formula  space group  theory  remark  E_form [eV atom⁻¹]
Ge4SnSe2Te3  R3m  DFT (LDA)  doubtful: it includes the strain energy of another functional's geometry  -0.17
AsCaPt2  I-42d  BEEF-vdW  doubtful: it includes the strain energy of another functional's geometry  -0.54
Co2Pd2Fe3  I4mm  hybrid DFT (HSE06)  doubtful: it includes the strain energy of another functional's geometry  -0.22
As7BiO12  P1  SevenNet-l3i5+D3(BJ) (machine-learned potential)  -  -1.17
Cd3SSe5Sn3  P3m1  SCAN  doubtful: it includes the strain energy of another functional's geometry  -0.41
BrHILu  P-3m1  DFT (LDA)  -  -1.62
CuSnTe3Tl  P2_1/m  vdW-DF2  doubtful: it includes the strain energy of another functional's geometry  0.01
CoGe3Pd3Zr2  Amm2  hybrid DFT (HSE06)  -  -0.64
Al3CNP2Si  P1  MACE-MPA-0 (machine-learned potential)  -  -0.47
C14H4Te12  P-1  HSE06+D3(BJ)  doubtful: it includes the strain energy of another functional's geometry  0.71
La4OTl2  I4/mmm  DFT (LDA)  -  -1.17
B4Rh2Ta  Immm  DFT-PBEsol  -  -0.58